Computed values

formula  system  functional  remark  ν̃_harm of the band's lowest-wavenumber component [1/cm]  upper end of the band's harmonic frequency range [1/cm]
Si(110) with adsorbed H covering the rest of the surface  band of the bend of SiH bonded to three Si (8 modes per cell) beside the reacting site before the step SiCl4(g) → SiCl3* + Cl* (at two bonded surface atoms (bare Si and bare Si)), slab model with a cell area of 1.3 nm²  r2SCAN+rVV10  -  605  644
a-SiO2 with 4.1 surface OH sites per nm²  band of the wag of CH2 bonded to two C (mixed with the wag of CH2 bonded to C and N; 2 modes per cell) at the reacting site after the step O-H* + SiMe3(NC4H8) → O-SiMe2(NC4H8)* + CH4, slab model with a cell area of 1.5 nm²  r2SCAN+rVV10  such values missed their lab check in r2SCAN+rVV10; one small patch, and a learned potential made the glass; the product may have lower forms  1308  1337
adsorbate-free Rh(111)  band of the antisymmetric C-H stretch of CH3 bonded to C (the highest in wavenumber of 3 such; 2 modes per cell) at the reacting site after the step ZnEt2 → ZnEt* + Et*, slab model with a cell area of 1.0 nm²  r2SCAN+rVV10  such values missed their lab check in r2SCAN+rVV10; the product may have lower forms  3035  3054